Calculated properties

the study of a defect in DD-RSH-CAM (with r2SCAN's lattice and size correction) run on ordered ZnSe0.25S0.75 in R3m, point defect O_i finished: defect's acceptor level by DD-RSH-CAM, above the valence-band top = 2.26 eV, defect's deepest level by DD-RSH-CAM, from the nearer band edge = 1.10 eV
r2SCAN+rVV10 run on RhTe7Se32(101) in P1 (remark: perhaps lowered by a distortion) finished: surface energy = 0.2 J/m²
r2SCAN+rVV10 run on Hg2CdZnS4 in I-4 finished: bulk modulus = 67 GPa
DFT-r2SCAN run on CaS3O10 in P2_1/c finished: shear modulus = 20 GPa, Young's modulus = 48 GPa
DFT-r2SCAN run on CdAlSbS in Pna2_1, point defect V_S^{×} finished: change of the net moment by a vacancy = 0.00 μB
DFT-r2SCAN run on Sm2Pt3Ge5 in Ibam finished: volume = 19 Å³ per atom
DFT-HSE06 run on indium monosulfide in I4/mmm finished: theoretical band gap = 0.6 eV [experiment: InS (orthorhombic, Pnnm): band gap 1.9 eV]
r2SCAN+rVV10 run on In2GeSiSe6 in P31m finished: theoretical band gap = 1.2 eV
r2SCAN+rVV10 run on MnSbSe4 in C2/m finished: volume = 24 Å³ per atom
DFT-r2SCAN run on ScCrC2 in Pnma finished: energy of formation = -0.3 eV per atom
DFT-r2SCAN run on UNiIr2 in P4/mmm finished: spin polarisation of the current, negative for the minority spin = -17 %, lowest plasma frequency of any direction = 2.79 eV, highest plasma frequency of any direction = 3.38 eV, resistivity times mean free path = 14.6 10⁻¹⁶ Ω m², resistivity times mean free path, along the best axis = 13.6 10⁻¹⁶ Ω m², resistivity times mean free path, along the worst axis = 17.1 10⁻¹⁶ Ω m²
DFT-r2SCAN run on Zr4ON(101) in I4_1md finished: adsorption energy of H by r2SCAN = -1.35 eV
DFT-r2SCAN run on La5Ge3 in P63/mcm finished: volume = 31 Å³ per atom
an optimally tuned hybrid (PBE-based) run on CuCd2GaSe4 in I-42m finished: tuned share of exact exchange at short range = 32.3 %, spread of the Wannier function that it's tuned on = 2.78 Å²
DFT-r2SCAN run on CuAl2-type iron distannide(112) finished: surface energy = 0.8 J/m²
DFT-r2SCAN run on beryllium diphosphide in P2_1/c finished: density = 2.41 g/cm³, energy above competing phases = -210 meV/atom, cohesive energy = 3.92 eV/atom [experiment: BeP2 (phase not stated): density 2.49 g/cm³]
DFT-HSE06 run on strontium triarsenide in C2/m finished: theoretical band gap = 0.5 eV
r2SCAN+rVV10 run on AuCu3-type PrSn3(110) finished: work function = 4.0 eV
DFT-r2SCAN run on Y3Co2Al9 in Immm finished: theoretical band gap = 0.0 eV
DFT-r2SCAN run on BaAgTe2 in P4/nmm finished: shear modulus = 13 GPa, Young's modulus = 35 GPa
r2SCAN+rVV10 run on Cu3SbTe3 in R-3 finished: volume = 24 Å³ per atom
r2SCAN+rVV10 run on Rb2HgCl2F2(001) in I4/mmm finished: semilocal electron affinity = 3.77 eV, semilocal ionisation energy = 6.40 eV
DFT-HSE06 run on BeAl2SiN4 in Pc finished: theoretical least direct gap = 6.51 eV
DFT-r2SCAN run on lanthanum titanium oxynitride(103) in I2_12_12_1 finished: surface energy = 1.4 J/m²